Within DFT (PBEsol), ordered Ge$_{0.125}$Si$_{0.875}$ [P-4m2] is found to have a hole mass (harmonic mean over directions) of 0.205 m_e.